A surface Co atom (bonded to 7 Si, and to Cl of the adsorbate; 0.5 Å below the adsorbate-free surface's top heavy atom) beside reacted WCl5 (split into Cl2W (on Co and Si), 2 × Cl (on Si) and Cl (on Co and Si)) on adsorbate-free (111) surface of CoSi₂ with Si/Co/Si as its top three atomic layers (coverage 0.91 per nm²) was studied in PBEsol ΔSCF on r²SCAN+rVV10 geometries (remark: its lab check passed, but had no case like this; other products may be lower), where its Co 2p3/2 binding energy shift relative to the substrate peak equals -0.19 eV.
Within r²SCAN ΔSCF on r²SCAN+rVV10 geometries, a Co atom (bonded to 7 C, and to Rh of the surface) of intact adsorbed CoCp(CO)2 on bare Rh(111) surface (coverage 1.01 per nm²) (remark: not checked against measurements; at best metastable, as a reacted form is lower; less sure for a transition metal in a compound) is found to have a core-level Co 2p3/2 binding-energy shift (relative to Co bonded to 7 C in gaseous CoCp(CO)2, after adding the adsorbate-free surface's work function) of -2.61 eV, an initial-state part of the Co 2p3/2 shift (relative to Co bonded to 7 C in gaseous CoCp(CO)2, after adding the adsorbate-free surface's work function) of 0.74 eV and a final-state (screening) part of the Co 2p3/2 shift (relative to Co bonded to 7 C in gaseous CoCp(CO)2, after adding the adsorbate-free surface's work function) of -3.35 eV.
Within RPBE ΔSCF on r²SCAN+rVV10 geometries, a surface Co atom (bonded to 9 Co, and to F of the adsorbate; 0.1 Å above the adsorbate-free surface's top heavy atom; one of 4 alike) beside reacted XeF2 (split into Xe (with no bond to the surface) and 2 × F (on Co)) on bare Co(0001) surface (coverage 1.19 per nm²) (remark: its lab check passed, but had no case like this; other products may be lower; about the mean of a spin-split line) is found to have a Co 2p3/2 binding energy shift relative to the substrate peak of -0.19 eV.
A Co atom (bonded to 7 C, and to Ga of the surface) of intact adsorbed CoCp(CO)2 on bare a-InGaZnO₄ (coverage 0.86 per nm²) was studied in HSE06 ΔSCF on r²SCAN+rVV10 geometries (remark: not checked against measurements; one small patch, and a learned potential made the glass; a bond of the surface opens; less sure for a transition metal in a compound), where its core-level Co 2p3/2 binding-energy shift (relative to Co bonded to 7 C in gaseous CoCp(CO)2) equals 0.20 eV.
Within r²SCAN ΔSCF on r²SCAN+rVV10 geometries, a Co atom (in C6H5CoO; bonded to 6 C, and to 3 W of the surface) of the adsorbed product of the step CoCp(CO)2 → Co(C5H5)(CO)* + CO* on bare W(110) (coverage 0.88 per nm²) (remark: not checked against measurements; the product may have lower forms; less sure for a transition metal in a compound) is found to have a core-level Co 2p3/2 binding-energy shift (relative to Co bonded to 7 C in gaseous CoCp(CO)2, after adding the adsorbate-free surface's work function) of -2.57 eV, an initial-state part of the Co 2p3/2 shift (relative to Co bonded to 7 C in gaseous CoCp(CO)2, after adding the adsorbate-free surface's work function) of 0.66 eV and a final-state (screening) part of the Co 2p3/2 shift (relative to Co bonded to 7 C in gaseous CoCp(CO)2, after adding the adsorbate-free surface's work function) of -3.23 eV.
A Co atom (in C2CoNO3; bonded to 2 C and N, and to 2 Al of the surface) of reacted Co(CO)3(NO) (split into C2CoNO3 (on Al and Ru) and CO (on Ru)) on bare (110) face of RuAl (coverage 1.00 per nm²) was studied in RPBE ΔSCF on r²SCAN+rVV10 geometries (remark: not checked against measurements; other products may be lower; less sure for a transition metal in a compound), where its Co 2p3/2 core-electron binding energy shift (ΔCEBE) relative to Co attached to N and 3 C in an isolated Co(CO)₃(NO) molecule, after adding the adsorbate-free slab's work function equals -4.25 eV.
Within r²SCAN ΔSCF on r²SCAN+rVV10 geometries, a Co atom (bonded to 6 O) of gaseous tris(acetylacetonato)cobalt (Co(acac)3) (isolated molecule) (remark: functionals disagree widely; less sure for a transition metal in a compound) is found to have a core-level Co 2p3/2 binding-energy shift (relative to Co bonded to 7 C in gaseous CoCp(CO)2) of 0.15 eV, an initial-state part of the Co 2p3/2 shift (relative to Co bonded to 7 C in gaseous CoCp(CO)2) of 0.25 eV and a final-state (screening) part of the Co 2p3/2 shift (relative to Co bonded to 7 C in gaseous CoCp(CO)2) of -0.10 eV.
A Co atom (bonded to 7 C, and to Cu of the surface) of intact adsorbed CoCp(CO)2 on bare Cu(111) surface (coverage 1.14 per nm²) was studied in PBEsol ΔSCF on r²SCAN+rVV10 geometries (remark: not checked against measurements; less sure for a transition metal in a compound), where its core-level Co 2p3/2 binding-energy shift (relative to Co bonded to 7 C in gaseous CoCp(CO)2, after adding the adsorbate-free surface's work function) equals -2.34 eV.